## Pnma NdGaO3(100) on P21/m HfSe3(001)
r2SCAN+rVV10 results
work of separation (WoS): 0.50 J m⁻²
shortest interatomic distance across the interface: 3.22 Å
interface dipole barrier: 0.37 eV

## R-3m CuInO2(01-12) on Pmc21 AlGaN2(010) [wurtzite (10-10)]
r2SCAN+rVV10 results
work of separation (WoS): 1.38 J m⁻²
shortest interatomic distance across the interface: 1.90 Å
interface dipole barrier: -0.18 eV

## P-421m BaTe3(100) on F-43m AlP(110)
r2SCAN+rVV10 results
work of separation (WoS): 0.50 J m⁻²
shortest interatomic distance across the interface: 2.63 Å
interface dipole barrier: -0.17 eV

## LiTl(100) on CrGeTe<sub>3</sub>(0001)
r2SCAN+rVV10 results
remark: this method failed a lab check: work of separation
work of separation (WoS): 0.85 J m⁻²

## TaSe<sub>3</sub>(001) on SrHg(110)
r2SCAN+rVV10 results
work of separation (WoS): 1.43 J m⁻²
shortest interatomic distance across the interface: 2.87 Å
work function difference (TaSe<sub>3</sub> minus SrHg): 2.71 eV

## Co<sub>2</sub>MnSi(110) on NiSi<sub>2</sub>(110)
r2SCAN+rVV10 results
work of separation (WoS): 4.17 J m⁻²
shortest interatomic distance across the interface: 2.27 Å
work function difference (Co<sub>2</sub>MnSi minus NiSi<sub>2</sub>): 0.05 eV

## Pm-3m SrZrO3(100) on P21/c Ag2SiS3(001)
r2SCAN+rVV10 results
work of separation (WoS): 0.67 J m⁻²
shortest interatomic distance across the interface: 2.17 Å
interface dipole barrier: -1.53 eV

## Ia-3 In2O3(110) on F-43m BN(110)
r2SCAN+rVV10 results
work of separation (WoS): 2.13 J m⁻²
shortest interatomic distance across the interface: 1.48 Å
interface dipole barrier: -2.15 eV

## NiTe<sub>2</sub>(0001) on SiS<sub>2</sub>(110)
r2SCAN+rVV10 results
remark: this method failed a lab check: work of separation
work of separation (WoS): 0.17 J m⁻²

## W<sub>2</sub>C(010) on Mn<sub>3</sub>Ga(112)
r2SCAN+rVV10 results
work of separation (WoS): 4.24 J m⁻²
shortest interatomic distance across the interface: 2.13 Å
work function difference (W<sub>2</sub>C minus Mn<sub>3</sub>Ga): -0.16 eV

## BaMoO<sub>4</sub>(001) on Sr<sub>2</sub>ZnN<sub>2</sub>(001)
r2SCAN+rVV10 results
work of separation (WoS): 0.85 J m⁻²
shortest interatomic distance across the interface: 2.49 Å
interface dipole barrier: 1.55 eV

## Pt(111) on BaO-ended BaZrO3(001) (cubic perovskite structure)
r2SCAN+rVV10 results
remark: this method failed a lab check: a work of adhesion's change between two substrates
interfacial cleavage energy: 0.98 J m⁻²
work of adhesion (capped at twice the metal surface energy): 0.98 J m⁻²
θ<sub>c</sub>: 122 degrees

## Cd(0001) on Sr-ended SrZrO3(101) (orthorhombic perovskite structure)
r2SCAN+rVV10 results
remark: this method failed a lab check: a work of adhesion's change between two substrates
interfacial cleavage energy: 0.68 J m⁻²
work of adhesion (capped at twice the metal surface energy): 0.68 J m⁻²
θ<sub>c</sub>: 62 degrees

## SrWO<sub>4</sub>(001) on As<sub>2</sub>Te<sub>3</sub>(001)
r2SCAN+rVV10 results
work of separation (WoS): 0.29 J m⁻²
shortest interatomic distance across the interface: 2.91 Å
interface dipole barrier: -0.02 eV

## Si<sub>3</sub>Ge(112) [diamond structure (110)] on PrScO<sub>3</sub>(100)
r2SCAN+rVV10 results
work of separation (WoS): 1.96 J m⁻²
shortest interatomic distance across the interface: 1.71 Å
interface dipole barrier: 2.05 eV

## W(110) on a rock salt-structured LiF(001) substrate
r2SCAN+rVV10 results
remark: this method failed a lab check: a work of adhesion's change between two substrates
interfacial cleavage energy: 0.35 J m⁻²
work of adhesion (capped at twice the metal surface energy): 0.35 J m⁻²
θ<sub>c</sub>: 156 degrees

## Ta(100) on TaON(11-1)
r2SCAN+rVV10 results
remark: this method failed a lab check: work of separation
work of separation (WoS): 3.37 J m⁻²

## V(110) on an Al-terminated 312 MAX-structured Ti<sub>3</sub>AlC<sub>2</sub>(0001) substrate
r2SCAN+rVV10 results
interfacial cleavage energy: 3.95 J m⁻²
work of adhesion (capped at twice the metal surface energy): 3.95 J m⁻²
θ<sub>c</sub>: 69 degrees
metal–substrate distance: 2.12 Å

## NiWO<sub>4</sub>(120) on Te<sub>2</sub>O<sub>5</sub>(001)
r2SCAN+rVV10 results
work of separation (WoS): 0.85 J m⁻²
shortest interatomic distance across the interface: 1.95 Å
interface dipole barrier: 0.42 eV

## TiN(001) on Mo2B(101) (CuAl2 structure)
r2SCAN+rVV10 results
interfacial cleavage energy: 2.67 J m⁻²
work of adhesion (capped at twice the metal surface energy): 2.67 J m⁻²
θ<sub>c</sub>: 60 degrees
metal–substrate distance: 2.01 Å

## TlBiTe<sub>2</sub>(0001) on WS<sub>2</sub>(0001)
r2SCAN+rVV10 results
work of separation (WoS): 0.24 J m⁻²
shortest interatomic distance across the interface: 3.16 Å
interface dipole barrier: -0.24 eV

## Fm-3m Al(111) on P63/mmc Dy(0001)
r2SCAN+rVV10 results
work of separation (WoS): 2.66 J m⁻²
shortest interatomic distance across the interface: 2.91 Å
work function difference (Al minus Dy): 0.70 eV

## CoAl(111) on CaGeN<sub>2</sub>(110)
r2SCAN+rVV10 results
remark: this method failed a lab check: work of separation
work of separation (WoS): 2.70 J m⁻²

## Sb(0001) on a molybdenum disilicide-structured MoSi<sub>2</sub>(101) substrate
r2SCAN+rVV10 results
interfacial cleavage energy: 0.93 J m⁻²
θ<sub>c</sub>: 0 degrees
metal–substrate distance: 2.13 Å